Calculated properties

formula & space group & case & theory & remark & result \\
\hline
SnSi5C6 & P-4m2 & - & LDA & - & volume 11.0 Å³ per atom \\
trigonal V$_2$O & P$\bar{3}$m1, no. 164 & - & r²SCAN & - & lowest optical phonon at the zone centre (negative if imaginary) 75.22 cm⁻¹ \\
trigonal GdCa$_2$O$_3$ & P$\bar{3}$m1, no. 164 & - & r²SCAN & not the ground state & elastic constant C13 80.57 GPa; elastic constant C33 229.4 GPa; elastic constant C44 92.49 GPa; largest spin moment on one atom 7.028 μB; Poisson's ratio (Hill average) 0.234; longitudinal speed of sound in a polycrystal 6.502 km/s \\
monoclinic Zr$_2$Cu & C2/m, no. 12 & 5 GPa & GGA-PBEsol & without LO-TO splitting & top optical phonon 257 cm⁻¹ \\
orthorhombic Ga$_3$NP$_2$ & Imm2, no. 44 & (001) plane strained biaxially by +1.6%, remaining dimensions unchanged & B1WC & - & theoretical band gap 1.12 eV \\
monoclinic ordered Hf$_{0.5}$Ti$_{0.5}$Se$_2$ & C2/m, no. 12 & - & HSE06+D3(BJ) & - & volume 22.0 Å³ per atom \\
hexagonal AlInO$_3$ & P6$_3$/mmc, no. 194 & 3 GPa & HSE06 & - & volume 10.7 Å³ per atom \\
orthorhombic Pd$_2$Ta & Immm, no. 71 & biaxially strained by +3.6% in the (001) plane & GGA-PBEsol & - & lowest optical phonon at the zone centre (negative if imaginary) 101.1 cm⁻¹ \\
rhombohedral In$_2$B$_3$P$_3$As$_2$ & R3m, no. 160 & - & HISS & - & theoretical band gap 0.00 eV \\
Ag2HfCl6 & R-3 & - & GGA-PBEsol & doubtful & hole mass (harmonic mean over directions) 2.003 m_e \\
monoclinic CdCu$_{2}$S$_{2}$Se$_{2}$Ti & C2, monoclinic & - & r2SCAN+rVV10+SOC & - & energy of formation -0.79 eV per atom \\
cubic VTl$_2$F$_6$ & Fm$\bar{3}$m, no. 225 & +0.8% strain applied along the [111] axis & GGA-PBEsol & - & volume 17.0 Å³ per atom \\